Simulation summary

gaseous Zr(vinyl)Cl3, name: trichloro(vinyl)zirconium
functional: binary-encounter-Bethe (BEB) theory on Hartree-Fock orbitals with an ωB97M-V threshold
remark: not checked against measurements; Hartree-Fock's electronic state may differ from DFT's
total electron-impact ionization cross section at 12 eV: 0.200 Å²
total electron-impact ionization cross section at 15 eV: 1.96 Å²
total electron-impact ionization cross section at 20 eV: 6.18 Å²
total electron-impact ionization cross section at 30 eV: 11.7 Å²
total electron-impact ionization cross section at 50 eV: 16.2 Å²
total electron-impact ionization cross section at 70 eV: 17.1 Å²

NiCaGe2 (Cmcm), r2SCAN-optimized geometry with lattice parameters c < a < b
functional: LAK
mean Fermi velocity: 6.75 ×10⁵ m/s

gaseous ZrOI, name: iodooxozirconium
functional: ωB97M-V//ωB97X-D3(BJ)
Zr 4d share of the orbital emptied by vertical ionization: 54 %
Zr 5s share of the orbital emptied by vertical ionization: 39 %
share of the orbital emptied by vertical ionization that lies outside the free atoms' occupied shells: 6 %
root-mean-square radius of the orbital emptied by vertical ionization: 1.7 Å

otherwise H-passivated Si(001)-2×1 surface with rebonded SB steps, reaction SiH2I2(g) → SiH2I* + I* (dissociative adsorption) at two neighbouring rebonded atoms at a step's foot (bare Si and bare Si), cell cross-section 4.73 nm² parallel to the surface
functional: r2SCAN+rVV10
zero-point correction to the activation barrier (from the adsorbed state): 0.00 eV
zero-point correction to the transition-state energy (relative to the separated reactants): -0.01 eV
zero-point correction to the adsorption energy before reaction: -0.01 eV
zero-point correction to the reaction energy (from the separated reactants to the product): 0.02 eV

HfO2 in the tetragonal P42/nmc phase with 3.12% gadolinium and 3.12% niobium substitution on the cation sublattice, cell and ions relaxed to zero stress, single Hf30GdNbO64 SQS cell
functional: hybrid DFT (HSE06)
remark: the same calculation in r2SCAN+rVV10 missed its lab check
mean static permittivity (at fixed strain): 78.9
lowest principal static permittivity (at fixed strain): 18.3
middle principal static permittivity (at fixed strain): 93.7
highest principal static permittivity (at fixed strain): 124.7

Si–H cleavage reaction of Si(OH)2F-H with OH⁻ in water, 1 M etchant, 3 more waters treated explicitly, associative channel
functional: PBE0-D3(BJ)/SMD//B3LYP-D4
remark: this method missed its lab check
Gibbs energy of the reactant complex relative to the separated reactants (25 °C): -23.2 kJ/mol
Gibbs energy of the first transition state relative to the separated reactants (Si-O forms, 25 °C): 23.4 kJ/mol
Gibbs energy of the first intermediate relative to the separated reactants (adduct, 25 °C): -14.7 kJ/mol
Gibbs energy of the second transition state relative to the separated reactants (Si-H breaks, 25 °C): 20.2 kJ/mol
Gibbs energy of the second intermediate relative to the separated reactants (with the bond broken and a new group on the center, 25 °C): -6.1 kJ/mol
Gibbs energy of the product complex relative to the separated reactants (25 °C): -100.2 kJ/mol

Al (Fm-3m), sheared along [11-2] on the (111) plane with hydrostatic pressure held at 8 GPa, remaining stresses relaxed, stress and strain referenced to the hydrostatically compressed crystal
functional: DFT (r2SCAN)
remark: past the first instability in r2SCAN
strain normal to the plane (at 17.5% shear strain): 2.1 %
strain normal to the plane (at 21% shear strain): 2.7 %
strain normal to the plane (at 24.5% shear strain): 3.2 %

gas-phase reaction SiMe3(iBu) → SiHMe3 + Me2C=CH2
functional: transition-state theory on ωB97M-V//PBE0-D3(BJ)
remark: not checked against measurements
log10 of the high-pressure rate constant in s⁻¹ (200 °C): -24.6
log10 of the high-pressure rate constant in s⁻¹ (300 °C): -18.1
log10 of the high-pressure rate constant in s⁻¹ (400 °C): -13.4

Al(CH3)2Cp adsorbed on Al-terminated θ-CuAl2(001)
functional: rev-vdW-DF2
zero-point energy change on adsorption: -0.04 eV
net Bader charge on the adsorbate: -1.64 e
work function change on adsorption (one adsorbate per 1.46 nm²): -0.29 eV
highest harmonic wavenumber of the adsorbate: 3081 cm-1

the gas-phase dissociative electron attachment e⁻ + 4-ClC6H4NH2 → C6H4Cl⁻ (SMILES Clc1cc[c]cc1) + NH2, parent molecule: 4-chloroaniline
functional: PBE0-D3(BJ)//ωB97X-D3(BJ)
remark: not checked against measurements
thermochemical threshold energy at 0 K: 3.17 eV

Zn-Si co-doped wurtzite Al0.67Sc0.33N with 8.33% Zn and 8.33% Si on the cation sites, zero external stress, random alloy modelled by one Al24Sc16Si4Zn4N48 SQS, no domain walls
functional: hybrid DFT (HSE06)
remark: the same calculation in r2SCAN+rVV10 missed its lab check
piezoelectric constant d33: 21.9 pm/V
piezoelectric constant d31: -7.9 pm/V
piezoelectric constant d15: -2.7 pm/V
piezoelectric constant d33,f of a clamped film (along c): 11.97 pm/V

monoclinic HfO2, Ca replacing Hf, M_tot = 0 μ_B at q = 0, M_tot = 1 μ_B at q = -1, metastable state at q = -1
functional: DFT (r2SCAN)
remark: one charge is never the lowest (negative U); such values missed their lab check
relaxation energy (charge -1, from the geometry of charge 0): 4.11 eV